{"formula": "gaseous SeHMe", "case": "name: hydrido(methyl)selenium", "xc": "ωB97M-V//ωB97X-D3(BJ)", "remark": "the ion is at best metastable", "contribution of selenium 4p atomic orbitals to the molecular orbital holding the excess electron in the dissociated anion [%]": 92, "contribution of carbon 2p atomic orbitals to the molecular orbital holding the excess electron in the dissociated anion [%]": 6, "RMS radius of the excess-electron orbital in the fragmented anion [Å]": 1.8}
{"formula": "gaseous SeMe(NiPr2)", "case": "name: (diisopropylamido)(methyl)selenium", "xc": "ωB97M-V//ωB97X-D3(BJ)", "contribution of selenium 4p atomic orbitals to the molecular orbital holding the excess electron in the dissociated anion [%]": 93, "RMS radius of the excess-electron orbital in the fragmented anion [Å]": 1.7}